Calculated properties

Task: estimate the HSE06 on r2SCAN geometries result for a Ga atom (with a share of the trapped electrons; neighbours O at 1.87, 1.92 and 1.93 Å; nearest metal Ga at 2.64 Å; 1.58 Å from the defect) at an O vacancy (charge 0; the missing O was bonded to 3 Ga; nearest metals Ga at 1.6 Å, Ga at 1.7 Å, Ga at 2.4 Å, Zn at 3.0 Å and Zn at 3.4 Å) in amorphous gallium zinc oxide with an atomic Ga:Zn ratio of 1:1 (remark: such values missed their lab check; a learned potential made the glass).
Answer: quadrupole interaction constant C_Q of the ⁷¹Ga nucleus -14.5 MHz and asymmetry parameter of the nuclear quadrupole interaction 0.61

Task: estimate the DFT-r2SCAN result for a Ga atom (bonded to 4 O; 3.95 Å from the defect) at an O vacancy holding one H (charge +1; as H on metal; the missing O was bonded to 4 In; nearest metals In at 2.1 Å, In at 2.1 Å, In at 2.4 Å, In at 2.5 Å and Ga at 3.4 Å) in amorphous indium gallium oxide with an atomic In:Ga ratio of 2:1 (remark: such values missed their lab check; a learned potential made the glass).
Answer: quadrupole interaction constant C_Q of the ⁷¹Ga nucleus -23.9 MHz and asymmetry parameter of the nuclear quadrupole interaction 0.89

Task: estimate the LAK on r2SCAN geometries result for a Ga atom (neighbours O at 1.82, 1.83 and 1.84 Å; H at 1.64 Å; nearest metal In at 2.97 Å; 1.64 Å from the defect) at an O vacancy holding one H (charge -1; as H on metal; the missing O was bonded to 1 In and 3 Ga; nearest metals In at 1.5 Å, Ga at 1.7 Å, Ga at 2.1 Å, Ga at 2.7 Å and Ga at 3.0 Å) in amorphous indium gallium oxide with an atomic In:Ga ratio of 1:1 (remark: such values missed their lab check; a learned potential made the glass; metals trap two of the electrons, and in HSE06 such forms are almost never as stable as charge +1; includes a lasting rearrangement of the glass).
Answer: quadrupole interaction constant C_Q of the ⁷¹Ga nucleus 30.1 MHz and asymmetry parameter of the nuclear quadrupole interaction 0.37

Q: What does DFT-r2SCAN give for a Ga atom (bonded to 4 O; 3.61 Å from the defect) at an O vacancy with one H 3.7 Å away (charge -1; as H on metal; the missing O was bonded to 1 Ga and 3 Zn; the metals nearest to the vacant site are Ga at 1.3 Å, Ga at 1.7 Å, Zn at 2.3 Å, Zn at 3.3 Å and Zn at 3.4 Å) in a-InGaZnO (In:Ga:Zn = 1:3:6) (remark: such values missed their lab check; a learned potential made the glass; metals trap two of the electrons, and in HSE06 such forms are almost never as stable as charge +1)?
A: The quadrupole interaction constant C_Q of the ⁷¹Ga nucleus is 12.5 MHz and the asymmetry parameter of the nuclear quadrupole interaction is 0.62.

Task: estimate the HSE06 on r2SCAN geometries result for a Ga atom (bonded to 4 O at 1.78 to 1.96 Å) in amorphous Ga2O3 (defect-free, melt-quenched sample 6) (remark: such values missed their lab check; a learned potential made the glass).
Answer: quadrupole interaction constant C_Q of the ⁷¹Ga nucleus 34.6 MHz

Q: What does DFT-r2SCAN give for a Ga atom (bonded to 4 O at 1.82 to 1.88 Å) (the 3rd highest in coupling of 3 such) in a-InGaZnO (In:Ga:Zn = 1:4:1) (defect-free, melt-quenched sample 4) (remark: such values missed their lab check; a learned potential made the glass)?
A: The quadrupole interaction constant C_Q of the ⁷¹Ga nucleus is 14.3 MHz and the asymmetry parameter of the nuclear quadrupole interaction is 0.06.

Q: What does HSE06 on r2SCAN geometries give for a Ga atom (bonded to 4 O; 3.81 Å from the defect) at an O vacancy with two H 2.7 and 4.2 Å away (charge +2; as one H on metal and a hydroxyl; the missing O was bonded to 3 Ga; the metals nearest to the vacant site are Ga at 2.0 Å, Ga at 2.1 Å, Ga at 2.4 Å, Ga at 2.8 Å and Ga at 3.4 Å) in amorphous Ga-Zn oxide (Ga:Zn = 5:1) (remark: such values missed their lab check; a learned potential made the glass)?
A: The quadrupole interaction constant C_Q of the ⁷¹Ga nucleus is 6.5 MHz.

Q: What does DFT-r2SCAN give for a Ga atom (with a share of the trapped electrons; neighbours O at 1.90, 1.93 and 1.95 Å; nearest metal In at 2.60 Å; 1.97 Å from the defect) at an O vacancy holding one H (charge -1; as H on metal; the missing O was bonded to 1 In, 2 Ga and 1 Zn; nearest metals In at 1.6 Å, Ga at 2.0 Å, Ga at 2.1 Å, Zn at 2.7 Å and Ga at 3.5 Å) in a-InGaZnO (In:Ga:Zn = 2:3:1) (remark: such values missed their lab check; a learned potential made the glass; it may ionize in a larger cell; metals trap two of the electrons, and in HSE06 such forms are almost never as stable as charge +1)?
A: The quadrupole interaction constant C_Q of the ⁷¹Ga nucleus is -22.2 MHz and the asymmetry parameter of the nuclear quadrupole interaction is 0.69.

Task: estimate the DFT-r2SCAN result for a Ga atom (bonded to 4 O at 1.83 to 1.89 Å) in amorphous In-Ga oxide (In:Ga = 1:2) (defect-free, quenched sample 8) (remark: such values missed their lab check; a learned potential made the glass).
Answer: quadrupole interaction constant C_Q of the ⁷¹Ga nucleus 23.3 MHz and asymmetry parameter of the nuclear quadrupole interaction 0.61

Task: estimate the HSE06 on r2SCAN geometries result for a Ga atom (bonded to 4 O; 3.56 Å from the defect) at interstitial H (charge -1; as H on metal; nearest metals Ga at 1.7 Å, In at 2.1 Å, Zn at 3.5 Å, Ga at 3.6 Å and Ga at 3.8 Å) in a-InGaZnO (In:Ga:Zn = 1:2:1) (remark: such values missed their lab check; a learned potential made the glass; usually not the lowest form at this charge; includes a lasting rearrangement of the glass).
Answer: quadrupole interaction constant C_Q of the ⁷¹Ga nucleus 28.2 MHz

Q: What does DFT-r2SCAN give for a Ga atom (neighbours O at 1.79, 1.84, 1.86 and 1.92 Å; nearest metal Ga at 2.86 Å; 3.55 Å from the defect) at an O vacancy (charge +2; the missing O was bonded to 3 Ga; nearest metals Ga at 2.0 Å, Ga at 2.5 Å, Ga at 3.1 Å, Ga at 3.5 Å and Ga at 3.5 Å) in amorphous Ga-Zn oxide (Ga:Zn = 2:1) (remark: such values missed their lab check; a learned potential made the glass; the sign means little, as η is near 1)?
A: The quadrupole interaction constant C_Q of the ⁷¹Ga nucleus is -21.0 MHz and the asymmetry parameter of the nuclear quadrupole interaction is 0.95.

Q: What does LAK on r2SCAN geometries give for a Ga atom (bonded to 4 O and 1 H; to 5 O without the defect; 1.93 Å from the defect) at interstitial H (charge -1; as H on metal; nearest metals Ga at 1.6 Å, Ga at 1.9 Å, Ga at 2.6 Å, Ga at 2.9 Å and Ga at 3.0 Å) in amorphous indium gallium oxide with an atomic In:Ga ratio of 1:5 (remark: such values missed their lab check; a learned potential made the glass; usually not the lowest form at this charge)?
A: The quadrupole interaction constant C_Q of the ⁷¹Ga nucleus is 20.3 MHz.

Q: What does HSE06 on r2SCAN geometries give for a Ga atom (bonded to 4 O; 2.21 Å from the defect) at an O vacancy with one H 3.4 Å away (charge -1; as H on metal; the missing O was bonded to 3 In and 1 Ga; the metals nearest to the vacant site are Ga at 1.5 Å, Zn at 1.9 Å, Ga at 2.2 Å, Zn at 3.2 Å and Ga at 3.3 Å) in amorphous InGaZnO4 (remark: such values missed their lab check; a learned potential made the glass; metals trap two of the electrons, and in HSE06 such forms are almost never as stable as charge +1)?
A: The quadrupole interaction constant C_Q of the ⁷¹Ga nucleus is 25.3 MHz.